{"formula": "a shorted capacitor of polar (Pca21) ZrO2 (001) between LaO-ended LaNiO3(001) electrodes", "case": "8 cation planes thick, cubic perovskite LaNiO3 strained to fit the film, abrupt single-domain model, polarization counted from cubic fluorite, at the interface that the polarization points away from", "xc": "r²SCAN+rVV10", "remark": "not checked against measurements; the electrode is strained by up to 5.7%; an electrode reconstructed", "areal density of Zr(film)–La(electrode) contacts [per nm²]": 30.0, "closest Zr(film)···La(electrode) contact [angstrom]": 3.64, "average contact length d_avg from zirconium in the film to lanthanum in the electrode [angstrom]": 3.89}